Relaxed structures from a DFT study of these cases:
- an O vacancy with added H near the interface of Al2O3 on cation-terminated In0.5Ga0.5As(001)
- an O vacancy near the interface of Al2O3 on cation-terminated In0.5Ga0.5As(001)

They can include metastable forms and reference structures, such as a clean host or a free molecule. Learned potentials proposed many of the starting structures, and made any amorphous part.

A periodic cell (Al58As48Ga28H3In28O97, net moment 1 μB), relaxed in r2SCAN:
262
Lattice="11.849 0 0 0 11.7451 0 0.4268 0.5867 31.418" pbc="T T T"
In 6.548 5.599 0.037
In 0.447 0.097 0.08
Ga 9.102 3.107 0.112
O 7.899 10.603 0.116
Ga 2.672 3.278 0.23
In 11.451 6.595 0.306
In 6.15 0.062 0.441
Ga 8.987 9.273 0.844
Ga 2.917 9.176 0.885
As 4.398 4.713 1.503
As 7.664 1.794 1.668
As 10.275 4.688 1.661
As 7.559 7.454 1.738
As 1.698 1.65 1.821
As 1.573 7.458 1.842
As 10.56 10.761 1.899
As 4.456 10.626 2.006
In 0.076 3.203 3.121
In 5.942 3.256 3.08
Ga 9.042 0.35 3.236
Ga 3.137 6.062 3.185
Ga 8.908 6.059 3.239
In 6.028 8.948 3.279
In 0.103 9.101 3.328
Ga 3.033 0.337 3.389
As 1.724 4.614 4.623
As 7.67 10.514 4.621
As 4.489 1.781 4.71
As 10.345 1.821 4.709
As 7.551 4.613 4.684
As 10.326 7.545 4.668
As 4.37 7.571 4.721
As 1.72 10.533 4.785
In 6.068 0.225 6.116
In 0.132 6.104 6.105
Ga 8.995 9.046 6.126
In 11.927 0.294 6.163
Ga 3.074 3.2 6.151
Ga 8.96 3.212 6.172
In 6.015 6.121 6.167
Ga 3.062 9.062 6.216
As 1.714 1.737 7.621
As 7.631 1.704 7.612
As 4.425 4.649 7.625
As 10.367 4.662 7.601
As 1.689 7.574 7.622
As 7.629 7.602 7.611
As 4.463 10.534 7.617
As 10.349 10.515 7.595
Ga 8.99 0.227 9.063
Ga 3.088 0.258 9.069
In 6.044 3.185 9.078
In 11.952 3.193 9.096
Ga 3.068 6.117 9.07
Ga 9.016 6.13 9.064
In 11.935 9.049 9.079
In 6.035 9.06 9.099
As 4.463 1.717 10.541
As 10.356 1.681 10.523
As 1.7 4.689 10.542
As 7.656 4.661 10.529
As 4.456 7.542 10.534
As 1.715 10.517 10.505
As 10.36 7.571 10.565
As 7.635 10.527 10.553
Ga 3.067 9.016 11.938
In 6.087 0.29 12.036
Ga 3.102 3.227 11.953
Ga 9.008 3.165 11.98
In 6.087 6.124 12.041
Ga 8.961 9.021 12.009
In 11.955 11.955 11.991
In 11.983 6.14 12.067
As 1.716 1.76 13.348
As 4.442 10.475 13.355
As 10.346 10.464 13.436
As 7.675 1.762 13.519
As 4.478 4.642 13.472
As 10.391 4.59 13.457
As 1.736 7.641 13.519
As 7.639 7.596 13.56
Ga 3.044 11.96 14.697
In 12.018 3.142 14.933
Ga 9.001 5.982 14.939
Ga 3.176 6.173 14.918
Ga 9.059 11.965 14.913
In 6.017 3.174 15.025
In 11.862 9.015 14.99
In 5.962 9.12 14.983
As 4.443 1.454 16.25
As 1.585 10.713 16.237
As 1.862 4.628 16.312
As 10.512 1.591 16.383
As 7.575 10.689 16.408
As 7.611 4.647 16.492
As 10.471 7.334 16.468
As 4.475 7.588 16.536
Ga 8.509 8.59 17.168
Ga 2.747 9.034 17.521
Ga 3.066 2.897 17.586
Ga 9.259 3.214 17.709
In 6.718 6.791 17.834
In 0.481 6.013 17.994
In 0.448 0.524 18.091
O 1.419 7.88 18.22
In 5.882 0.613 18.4
H 10.266 4.253 18.364
O 1.584 2.25 18.618
H 8.129 10.856 18.633
O 8.439 2.003 18.792
O 4.333 3.353 18.883
O 2.503 10.027 19.153
O 8.399 10.483 19.496
O 3.988 0.791 19.637
O 3.475 5.98 19.576
Al 4.784 4.877 19.676
O 6.172 6.044 19.746
Al 1.102 8.74 19.72
O 0.738 4.828 19.772
O 11.292 9.456 19.86
O 5.415 10.278 19.916
O 11.542 11.924 20.026
Al 1.16 3.142 20.07
Al 3.745 10.845 20.157
Al 10.119 10.812 20.22
Al 8.381 1.856 20.488
Al 4.279 2.328 20.559
O 11.896 7.271 20.588
Al 6.955 10.089 20.692
O 6.657 1.83 20.883
O 11.494 2.669 20.851
Al 3.187 6.861 20.992
O 2.329 8.36 21.009
O 2.649 3.138 21.126
O 5.195 3.889 21.108
O 9.476 0.632 21.241
Al 0.491 5.751 21.237
O 7.167 8.394 21.334
O 8.695 3.376 21.436
Al 6.251 6.82 21.365
Al 10.925 8.527 21.437
O 9.518 9.769 21.583
Al 11.407 1.002 21.718
Al 6.844 3.698 21.853
O 3.082 10.726 21.868
Al 10.387 3.486 21.996
O 2.132 5.778 22.04
O 4.606 6.978 22.023
O 7.181 11.249 22.019
O 4.406 1.286 22.127
O 11.04 5.1 22.258
O 6.985 5.496 22.325
O 1.271 1.07 22.38
Al 6.129 0.962 22.452
O 9.865 7.495 22.5
Al 2.146 9.306 22.525
Al 2.861 4.179 22.563
Al 8.455 8.602 22.643
O 0.323 9.178 22.553
Al 2.927 0.528 22.765
Al 8.999 11.371 22.841
O 10.889 11.524 23.104
O 10.985 2.367 23.243
O 6.623 2.648 23.241
Al 10.296 6.153 23.55
O 4.167 4.758 23.583
O 1.491 3.813 23.67
O 2.885 8.141 23.684
Al 3.804 6.596 23.759
O 8.785 1.103 23.906
Al 1.046 2.089 23.851
O 7.588 7.664 23.926
O 8.64 9.921 23.867
Al 11.823 10.293 23.915
Al 7.336 5.946 24.013
O 9.007 5.168 24.224
O 1.771 10.343 24.188
O 2.805 1.396 24.329
O 6.156 12.196 24.319
O 11.767 6.452 24.498
Al 7.298 1.767 24.565
Al 1.134 5.168 24.814
O 5.225 6.754 24.783
Al 10.28 1.615 24.864
O 12.071 1.407 25.23
Al 5.02 4.742 25.213
O 6.808 4.762 25.201
Al 8.165 8.89 25.222
Al 2.409 8.997 25.167
O 2.661 5.886 25.257
O 11.032 9.559 25.306
O 6.342 9.516 25.425
O 9.487 7.531 25.596
Al 8.545 4.109 25.697
O 10.233 3.313 25.772
Al 11.417 7.806 25.799
Al 6.058 11.217 25.797
Al 3.708 1.497 25.865
O 4.619 3.077 25.922
Al 5.389 8.125 25.928
O 7.822 2.491 26.036
O 9.729 12.204 26.242
O 1.266 8.298 26.286
O 3.738 8.736 26.278
O 1.008 4.307 26.353
O 4.558 11.807 26.483
Al 0.735 1.026 26.848
O 8.589 9.651 26.792
Al 10.266 10.492 26.758
O 4.543 5.364 26.935
Al 2.636 5.083 27.046
O 2.392 1.488 27.095
Al 11.387 3.633 27.109
O 11.154 6.548 27.098
Al 9.391 6.607 27.098
O 6.58 7.442 27.104
O 12.082 11.164 27.111
O 6.932 12.017 27.166
Al 8.447 1.235 27.338
O 8.737 4.993 27.252
Al 4.876 3.654 27.708
Al 2.61 8.071 27.656
O 11.534 2.035 27.872
O 1.931 6.417 28.017
Al 7.629 8.775 28.11
O 3.122 3.781 28.205
Al 5.607 6.309 28.164
O 10.836 9.399 28.237
Al 5.429 12.083 28.332
O 4.924 2.066 28.408
O 8.795 2.608 28.527
O 6.284 4.584 28.477
Al 12.122 6.159 28.49
O 8.87 7.403 28.516
O 4.171 7.532 28.465
O 6.076 9.675 28.498
Al 3.091 1.932 28.739
Al 8.021 4.171 28.728
O 11.724 4.454 28.709
O 1.964 9.506 28.731
Al 12.21 10.385 28.66
O 9.239 11.979 28.769
O 3.728 11.879 29.12
Al 10.539 1.366 29.228
Al 10.01 8.427 29.497
Al 5.198 8.539 29.481
O 8.453 9.448 29.579
O 11.443 7.141 29.716
O 6.211 7.093 29.765
Al 3.039 10.468 29.782
Al 8.076 11.117 29.779
O 11.723 11.738 29.75
O 6.538 12.023 29.808
O 1.718 2.089 29.892
Al 0.632 3.488 30.026
O 8.337 4.705 30.434
O 10.883 2.63 30.572
O 4.185 9.375 30.614
H 4.13 3.211 30.669
O 1.498 4.61 31.052
O 10.496 8.803 31.201
O 2.154 10.788 31.263

A periodic cell (Al58As48Ga28H3In28O97, charge -1), relaxed in r2SCAN:
262
Lattice="11.849 0 0 0 11.7451 0 0.4268 0.5867 31.418" pbc="T T T"
In 6.553 5.591 0.041
In 0.442 0.102 0.081
Ga 9.108 3.107 0.12
O 7.893 10.602 0.115
Ga 2.672 3.277 0.23
In 11.457 6.59 0.313
In 6.148 0.065 0.44
Ga 8.983 9.272 0.84
Ga 2.915 9.181 0.89
As 4.396 4.713 1.5
As 7.662 1.795 1.669
As 10.274 4.688 1.666
As 7.555 7.453 1.734
As 1.693 1.651 1.819
As 1.574 7.46 1.844
As 10.554 10.761 1.895
As 4.455 10.63 2.008
In 0.071 3.2 3.124
In 5.936 3.255 3.08
Ga 9.036 0.347 3.234
Ga 3.135 6.061 3.184
Ga 8.901 6.06 3.238
In 6.024 8.945 3.275
In 0.094 9.101 3.326
Ga 3.025 0.337 3.387
As 1.72 4.613 4.616
As 7.664 10.51 4.612
As 4.479 1.78 4.704
As 10.338 1.817 4.705
As 7.544 4.614 4.678
As 10.319 7.543 4.661
As 4.365 7.569 4.716
As 1.711 10.534 4.779
In 6.056 0.217 6.104
Ga 3.064 3.198 6.148
In 0.123 6.099 6.098
Ga 8.987 9.042 6.122
In 11.917 0.291 6.164
Ga 8.951 3.208 6.166
In 6.006 6.118 6.167
Ga 3.053 9.061 6.209
As 1.703 1.737 7.614
As 7.613 1.7 7.59
As 4.414 4.646 7.617
As 10.358 4.658 7.588
As 1.676 7.573 7.605
As 7.62 7.6 7.603
As 4.455 10.528 7.605
As 10.337 10.509 7.585
Ga 8.966 0.222 9.046
Ga 3.081 0.256 9.059
In 6.032 3.175 9.07
In 11.938 3.191 9.094
Ga 3.053 6.117 9.058
Ga 9.005 6.122 9.055
In 11.923 9.041 9.074
In 6.022 9.053 9.097
As 4.451 1.712 10.531
As 10.323 1.679 10.493
As 1.687 4.695 10.527
As 7.644 4.651 10.509
As 4.441 7.532 10.519
As 1.712 10.509 10.481
As 7.618 10.525 10.54
As 10.347 7.561 10.55
Ga 3.091 3.233 11.943
Ga 3.061 9.012 11.931
In 11.928 11.948 11.941
In 6.069 0.281 12.04
Ga 8.983 3.153 11.976
In 6.069 6.104 12.026
Ga 8.943 9.008 11.996
In 11.968 6.136 12.069
As 1.662 1.768 13.281
As 10.37 4.58 13.442
As 4.411 10.479 13.351
As 10.347 10.456 13.392
As 7.653 1.757 13.517
As 4.473 4.629 13.47
As 1.726 7.641 13.505
As 7.604 7.59 13.53
Ga 3 12.011 14.654
In 12.016 3.14 14.92
Ga 8.97 5.978 14.91
Ga 3.167 6.17 14.911
Ga 9.054 11.937 14.88
In 11.852 9.027 14.975
In 5.952 9.136 14.983
In 5.959 3.119 15.061
As 1.576 10.716 16.221
As 4.405 1.367 16.252
As 1.865 4.617 16.298
As 10.516 1.57 16.351
As 10.464 7.325 16.418
As 7.596 10.672 16.382
As 7.595 4.638 16.475
As 4.461 7.591 16.527
Ga 8.507 8.576 17.093
Ga 2.715 9.024 17.519
Ga 3.062 2.853 17.565
Ga 9.35 3.287 17.647
In 6.717 6.795 17.828
In 0.439 5.982 17.961
In 0.449 0.517 18.098
H 10.428 4.389 18.112
O 1.389 7.859 18.221
In 6.032 0.766 18.463
O 1.546 2.274 18.602
H 8.107 10.833 18.656
O 8.682 2.174 18.887
O 4.292 3.362 18.882
O 2.461 10.018 19.149
O 8.387 10.481 19.525
O 3.486 6 19.584
O 3.877 0.799 19.679
Al 4.777 4.875 19.678
O 6.175 6.04 19.747
Al 1.087 8.735 19.72
O 0.737 4.85 19.778
O 11.276 9.462 19.869
O 5.342 10.19 20.011
O 11.54 11.931 20.038
Al 1.144 3.159 20.063
Al 3.717 10.848 20.152
Al 10.107 10.822 20.228
Al 8.479 1.94 20.545
Al 4.207 2.33 20.544
O 11.894 7.292 20.616
Al 6.912 10.103 20.707
O 11.498 2.686 20.876
O 6.772 1.924 20.979
Al 3.205 6.889 20.994
O 2.319 8.37 21.021
O 2.618 3.152 21.137
O 5.168 3.88 21.113
Al 0.519 5.776 21.242
O 9.501 0.648 21.28
O 7.183 8.4 21.348
Al 6.26 6.83 21.363
O 8.745 3.436 21.533
Al 10.926 8.551 21.455
O 9.533 9.801 21.621
Al 11.412 1.012 21.73
Al 6.836 3.685 21.872
O 3.063 10.737 21.885
Al 10.43 3.521 22.044
O 4.618 6.998 22.033
O 7.176 11.269 22.029
O 4.428 1.314 22.129
O 2.156 5.797 22.05
O 11.091 5.13 22.293
O 6.979 5.501 22.33
O 1.274 1.076 22.394
Al 6.149 1 22.464
O 9.868 7.516 22.52
Al 2.143 9.322 22.535
Al 2.879 4.194 22.562
O 0.32 9.208 22.571
Al 2.944 0.551 22.748
Al 8.455 8.622 22.655
Al 8.995 11.388 22.856
O 10.886 11.56 23.172
O 11.015 2.386 23.274
O 6.589 2.702 23.31
O 4.176 4.777 23.595
Al 10.316 6.177 23.563
O 1.516 3.824 23.684
O 2.884 8.15 23.697
Al 3.815 6.612 23.754
O 8.776 1.132 23.92
Al 1.061 2.099 23.862
O 7.595 7.671 23.943
O 8.63 9.939 23.889
Al 11.828 10.31 23.941
Al 7.366 5.949 24.006
O 9.033 5.182 24.237
O 1.767 10.346 24.223
O 6.163 0.466 24.336
O 2.823 1.402 24.328
O 11.781 6.471 24.522
Al 7.292 1.793 24.592
Al 1.145 5.178 24.821
O 5.218 6.767 24.8
Al 10.298 1.602 24.855
Al 5.037 4.762 25.216
O 6.829 4.794 25.22
Al 8.169 8.895 25.236
Al 2.412 9 25.181
O 12.091 1.422 25.25
O 2.667 5.895 25.279
O 11.034 9.563 25.328
O 6.345 9.524 25.444
O 9.492 7.539 25.615
Al 8.558 4.117 25.704
O 10.235 3.308 25.783
Al 11.425 7.816 25.818
Al 6.067 11.227 25.802
Al 3.721 1.508 25.863
O 4.631 3.09 25.93
Al 5.391 8.132 25.939
O 7.818 2.508 26.07
O 9.736 12.206 26.247
O 1.273 8.305 26.309
O 3.742 8.747 26.296
O 1.011 4.316 26.362
O 4.571 11.821 26.499
O 8.593 9.654 26.81
Al 10.269 10.497 26.771
Al 0.749 1.032 26.861
O 4.556 5.373 26.948
Al 2.644 5.093 27.049
O 2.406 1.496 27.101
Al 11.393 3.632 27.11
Al 9.399 6.609 27.11
O 11.16 6.556 27.114
O 6.584 7.451 27.119
O 12.087 11.172 27.127
O 6.942 12.021 27.177
Al 8.457 1.238 27.34
O 8.755 4.991 27.266
Al 4.886 3.663 27.709
Al 2.615 8.076 27.668
O 11.544 2.039 27.885
O 1.94 6.42 28.034
Al 7.637 8.774 28.123
O 3.13 3.79 28.211
Al 5.616 6.313 28.173
O 10.844 9.401 28.25
Al 5.433 12.098 28.332
O 4.933 2.079 28.42
O 8.822 2.602 28.548
O 6.298 4.586 28.485
Al 12.131 6.158 28.498
O 8.876 7.401 28.531
O 4.177 7.538 28.479
O 6.093 9.679 28.524
Al 3.1 1.944 28.743
Al 8.035 4.167 28.733
O 11.725 4.456 28.715
O 1.968 9.514 28.745
Al 12.213 10.392 28.672
O 9.242 11.973 28.769
O 3.736 11.889 29.128
Al 10.527 1.379 29.23
Al 10.019 8.425 29.506
Al 5.205 8.541 29.494
O 8.464 9.446 29.593
O 11.451 7.139 29.725
O 6.214 7.092 29.778
Al 3.046 10.478 29.789
Al 8.072 11.114 29.776
O 11.717 11.746 29.76
O 6.541 12.034 29.809
O 1.726 2.094 29.896
Al 0.634 3.488 30.026
O 8.343 4.702 30.441
O 10.889 2.632 30.583
O 4.189 9.382 30.623
H 4.133 3.208 30.674
O 1.499 4.612 31.053
O 10.503 8.8 31.211
O 2.157 10.797 31.268

A periodic cell (Al58As48Ga28H3In28O97, net moment 1 μB), relaxed in r2SCAN:
262
Lattice="11.849 0 0 0 11.7451 0 0.4268 0.5867 31.418" pbc="T T T"
In 6.537 5.631 0.027
In 0.471 0.114 0.068
Ga 9.105 3.132 0.103
O 7.894 10.603 0.131
Ga 2.675 3.307 0.247
In 11.439 6.609 0.28
In 6.146 0.067 0.457
Ga 2.922 9.176 0.868
Ga 8.986 9.28 0.855
As 4.399 4.738 1.524
As 7.666 1.81 1.667
As 10.274 4.709 1.665
As 1.698 1.666 1.834
As 1.565 7.468 1.835
As 7.552 7.468 1.754
As 10.565 10.777 1.895
As 4.445 10.631 2.014
In 0.069 3.219 3.131
In 5.944 3.269 3.089
Ga 9.04 0.363 3.236
Ga 3.125 6.082 3.198
Ga 8.905 6.072 3.252
In 6.021 8.963 3.295
In 0.102 9.112 3.329
Ga 3.028 0.347 3.404
As 1.713 4.632 4.644
As 7.66 10.535 4.638
As 4.486 1.795 4.729
As 10.334 1.835 4.725
As 7.546 4.625 4.704
As 4.359 7.588 4.743
As 10.321 7.564 4.686
As 1.711 10.543 4.803
In 6.06 0.24 6.147
In 0.121 6.12 6.133
Ga 8.983 9.065 6.145
In 11.914 0.306 6.177
Ga 3.064 3.213 6.17
Ga 8.947 3.221 6.197
In 6.003 6.132 6.184
Ga 3.052 9.076 6.241
As 1.698 1.75 7.642
As 10.352 4.674 7.632
As 7.614 7.617 7.634
As 10.333 10.535 7.623
As 7.619 1.718 7.658
As 4.412 4.665 7.654
As 1.679 7.591 7.658
As 4.446 10.55 7.653
Ga 8.987 0.243 9.113
Ga 3.059 0.271 9.102
In 6.018 3.198 9.118
In 11.935 3.199 9.123
Ga 3.056 6.129 9.107
Ga 8.995 6.145 9.091
In 6.02 9.071 9.131
In 11.914 9.067 9.108
As 4.42 1.733 10.582
As 10.355 1.7 10.59
As 1.678 4.697 10.576
As 7.636 4.68 10.568
As 4.434 7.564 10.581
As 10.352 7.575 10.596
As 1.666 10.548 10.554
As 7.632 10.525 10.594
In 6.065 0.298 12.043
Ga 3.047 3.228 12.008
Ga 9.001 3.204 12.03
Ga 3.016 9.036 11.969
In 11.939 0.237 12.096
In 6.069 6.14 12.088
In 11.959 6.136 12.109
Ga 8.966 9.017 12.052
As 4.408 10.496 13.355
As 1.671 1.812 13.487
As 7.647 1.786 13.527
As 4.432 4.655 13.498
As 10.318 10.458 13.522
As 10.376 4.621 13.552
As 1.697 7.641 13.565
As 7.671 7.568 13.612
Ga 3.085 12.003 14.74
In 5.959 9.098 14.905
Ga 8.984 11.978 14.937
In 5.998 3.211 15.022
Ga 3.098 6.133 14.959
In 11.939 3.194 15.111
Ga 9.035 6.013 15.092
In 11.832 8.98 15.084
As 1.63 10.703 16.212
As 4.497 1.493 16.314
As 7.4 10.729 16.365
As 10.38 1.55 16.502
As 1.782 4.708 16.474
As 4.535 7.542 16.456
As 7.649 4.538 16.573
As 10.419 7.398 16.7
Ga 2.927 9.066 17.42
Ga 8.694 9.004 17.462
Ga 3.084 2.931 17.625
In 6.705 6.706 17.805
In 0.457 0.492 18.015
Ga 8.896 2.82 17.981
O 1.542 8.025 18.16
In 6.032 0.492 18.298
In 0.557 6.188 18.307
O 1.629 2.149 18.584
H 6.699 8.443 18.722
O 7.865 1.487 18.91
O 4.368 3.392 18.909
H 9.685 3.669 19.014
O 8.701 10.006 19.138
O 2.805 10.067 19.096
O 3.395 6.064 19.502
O 4.224 0.806 19.559
Al 1.359 9.009 19.592
Al 4.655 4.918 19.713
O 6.136 5.934 19.749
O 0.756 4.643 19.777
O 11.492 9.329 19.822
O 5.704 10.475 19.814
Al 7.143 9.487 19.938
O 11.685 11.746 19.942
Al 1.179 2.974 20.073
Al 10.199 10.622 20.108
Al 3.975 10.907 20.162
O 11.832 6.983 20.487
Al 4.389 2.317 20.553
Al 8.045 1.486 20.727
O 11.492 2.506 20.813
O 6.299 2.201 20.872
Al 3.135 6.852 20.987
O 2.289 8.356 20.954
O 9.6 0.484 21.075
O 2.639 2.977 21.084
O 7.22 8.268 21.242
O 4.823 4.082 21.317
Al 0.5 5.537 21.258
Al 11.033 8.353 21.345
Al 6.232 6.749 21.352
O 9.618 9.578 21.443
O 8.596 3.106 21.478
Al 11.457 0.841 21.6
O 3.174 10.669 21.809
Al 10.324 3.299 21.932
Al 6.729 3.711 21.878
O 7.38 11.915 21.894
O 2.168 5.7 21.993
O 4.588 6.968 21.982
O 4.334 1.225 22.145
O 10.991 4.924 22.223
O 6.972 5.464 22.339
O 1.27 0.963 22.373
Al 3.1 4.121 22.424
O 9.922 7.403 22.472
Al 8.535 8.57 22.529
O 0.356 9.076 22.524
Al 2.172 9.278 22.479
Al 6.016 1.096 22.576
Al 9.017 11.491 22.795
Al 2.896 12.163 22.811
O 10.894 11.466 23.019
O 11.03 2.355 23.258
O 6.552 2.707 23.325
Al 10.315 6.034 23.485
O 1.627 3.775 23.591
O 2.907 8.125 23.638
O 4.2 4.771 23.673
O 8.579 9.979 23.692
Al 1.047 2.092 23.781
Al 3.831 6.582 23.79
O 7.633 7.694 23.848
Al 11.825 10.244 23.826
O 8.862 1.174 23.928
Al 7.317 5.989 24.031
O 1.8 10.345 24.087
O 8.986 5.179 24.234
O 6.196 0.469 24.349
O 2.819 1.325 24.348
O 11.782 6.373 24.439
Al 7.355 1.79 24.576
Al 1.211 5.12 24.73
O 5.293 6.814 24.743
Al 10.332 1.687 24.893
Al 8.191 8.947 25.115
Al 2.419 8.995 25.107
O 12.113 1.453 25.225
Al 5.059 4.69 25.238
O 6.825 4.795 25.237
O 2.665 5.943 25.247
O 11.036 9.563 25.24
O 6.369 9.552 25.393
O 9.494 7.571 25.566
Al 8.559 4.144 25.71
Al 11.421 7.777 25.713
O 10.258 3.362 25.788
Al 6.093 11.239 25.832
Al 3.714 1.485 25.874
Al 5.412 8.165 25.901
O 7.849 2.521 26.049
O 4.645 3.052 25.955
O 1.263 8.316 26.221
O 3.745 8.764 26.227
O 9.765 0.5 26.261
O 1.06 4.306 26.307
O 4.589 11.817 26.518
O 8.607 9.705 26.708
Al 10.301 10.511 26.704
Al 0.761 1.05 26.833
O 4.555 5.372 26.913
Al 2.645 5.108 27.022
O 2.415 1.497 27.116
Al 11.443 3.667 27.091
Al 9.396 6.649 27.064
O 11.161 6.561 27.055
O 6.587 7.479 27.089
O 12.112 11.178 27.066
O 6.962 12.052 27.193
O 8.738 5.041 27.257
Al 8.475 1.276 27.356
Al 2.619 8.099 27.606
Al 4.881 3.668 27.731
O 11.57 2.067 27.866
O 1.939 6.453 27.985
Al 7.643 8.838 28.044
Al 5.617 6.337 28.137
O 3.128 3.812 28.209
O 10.837 9.448 28.213
Al 5.437 12.102 28.348
O 4.182 7.565 28.42
O 6.069 9.715 28.45
O 4.935 2.091 28.454
O 8.81 2.66 28.53
O 6.287 4.616 28.48
Al 12.129 6.204 28.454
O 8.878 7.461 28.475
Al 12.226 10.414 28.623
Al 8.029 4.215 28.724
O 11.771 4.492 28.689
O 1.974 9.526 28.695
Al 3.102 1.954 28.752
O 9.254 12.043 28.806
O 3.732 11.899 29.138
Al 10.576 1.405 29.224
Al 5.208 8.569 29.442
Al 10.006 8.473 29.466
O 8.451 9.501 29.528
O 11.449 7.182 29.684
O 11.761 11.768 29.725
O 6.203 7.118 29.754
Al 3.04 10.477 29.768
Al 8.093 11.161 29.789
O 6.538 12.034 29.828
O 1.738 2.126 29.913
Al 0.654 3.531 30.023
O 8.34 4.744 30.439
O 10.903 2.673 30.566
O 4.192 9.385 30.594
H 4.142 3.248 30.693
O 1.504 4.645 31.072
O 10.47 8.813 31.186
O 2.152 10.784 31.253
